Computed values

CsZnInP2 (space group C2/m), (010) surface, 8.3 Å film by HISS → E_vac − E_VBM 4.22 eV
LaNiBi intermetallic (space group F-43m, No. 216), (1 1 0) surface, 4.7 Å thick film by r²SCAN+rVV10 → E_vac − E_VBM 3.31 eV
Mg2SeTe (space group R-3m), (11-20) surface, 8.0 Å film by PBEsol+D4 → E_vac − E_VBM 4.91 eV
Ga3NPSb(11-20) slab (space group P3m1, No. 156), 7.5 Å thick film by LDA → E_vac − E_VBM 5.02 eV
BaGeOsO6(11-20) slab (space group P312, No. 149), 10.3 Å thick film by r2SCAN → E_vac − E_VBM 5.65 eV
PtSn2S5Se, neutral Vac_Sn center (next to 5 S and 1 Se) in a sheet, 27 atoms per supercell by LDA → E_vac − E_VBM 6.38 eV
dilithium metasilicate(1 1 0) slab (space group Cmc21, No. 36), 14.0 Å thick film by WC → E_vac − E_VBM 5.74 eV
TiP2S6 (space group R3, No. 146), 2D form, 2L by r2SCAN → E_vac − E_VBM 6.65 eV